Simulation summary

The Ga-Ga pair ($\mathrm{Ga_{Al}}$–$\mathrm{Ga_{Al}}$) in corundum (Al$_{2}$O$_{3}$) (charge -1, spin 1/2, about C1 symmetry, nucleus: Al with 6 O at 1.80 to 1.99 Å, 3.72 Å from the atom with the most spin) was studied in DD-PBE0 on HSE06 geometries (remark: this charge is never the stable one), where its ²⁷Al quadrupolar coupling constant equals -5.09 MHz and its N↑ − N↓ in the atom's Voronoi cell equals 0.003 electrons.
Within DD-PBE0 on HSE06 geometries, the Li-C pair ($\mathrm{Li_{Al}}$–$\mathrm{C_{N}}$) in wurtzite AlN (P6$_{3}$mc) (charge -2, spin 1/2, about C3v symmetry, nucleus: Al with 1 C at 1.89 Å and 3 N at 1.89 to 1.94 Å, 1.89 Å from the atom with the most spin, mean of 3 alike) is found to have a ²⁷Al quadrupolar coupling constant of -10.2 MHz and a N↑ − N↓ in the atom's Voronoi cell of 0.013 electrons.